Calculated properties

crystal	system	method	remark	vacuum potential energy step change from the unmodified surface, relative to the deep-slab potential [eV]
β-Si3N4(10-10) (4.5 NH2 nm⁻², 4.5 NH nm⁻²) covered with 3.0 nm⁻² of adsorbed HCl	A = 1.32 nm² per surface cell	HSE06//r²SCAN+rVV10	-	1.51
Si(111)-F surface with 5.2 nm⁻² of additional adsorbed F on top of one F per top Si atom	A = 1.15 nm² per surface cell	rev-vdW-DF2//r²SCAN+rVV10	a rebuilt layer, which a real surface needn't reach; r2SCAN+rVV10 missed its lab check on level shifts	-0.22
GaN(0001), with NH2 on three in four of the top Ga atoms and NH3 on the rest, after adsorbing 1.9 HF per nm²	1.05 nm² cell	HSE06//r²SCAN+rVV10	the polar slab has an unscreened field	-0.25
α-quartz SiO2(10-10) with 7.6 vicinal silanols per nm², after replacing 5.3 OH per nm² by F	A = 1.31 nm² per surface cell	RPBE//r²SCAN+rVV10	-	0.43